When YRh2Zn3 (P6/mmm) is calculated with BLYP, the ΔHf is -0.71 eV per atom.

We ran RPA@r2SCAN on Sc2S2Se (Immm) and found that its ΔHf is -2.13 eV per atom.

When PdSrO3 (Cmcm) is calculated with r²SCAN, the ΔHf is -1.61 eV per atom.

We ran LDA on Mo2W2GeSi7 (P4mm) and found that its ΔHf is -0.45 eV per atom.

When In2Al2NAsSb2 (Fmm2) is calculated with HSE06, the ΔHf is -0.21 eV per atom.

We ran PBEsol on In5RuY (P4/mmm) and found that its ΔHf is -0.33 eV per atom.

When Pd6ScSb (P4/mmm) is calculated with PBEsol, the ΔHf is -0.64 eV per atom.

When PbHgAg2Te4 (I-42m) is calculated with HSE06 (remark: doubtful: it includes the strain energy of another functional's geometry), the ΔHf is -0.18 eV per atom.

When ZnNi3Ag2 (P4/mmm) is calculated with HSE06 (remark: doubtful: it relaxed to a cell whose proportions differ from the given one's by over 8%), the ΔHf is 0.16 eV per atom.

When tungsten trisulfide (P6/mmm) is calculated with LDA, the ΔHf is -0.29 eV per atom.

When Pb2SnCa3Te6 (C2/m) is calculated with r2SCAN-L, the ΔHf is -1.13 eV per atom.

When Na4KBr5 (R-3m) is calculated with PBEsol, the ΔHf is -1.70 eV per atom.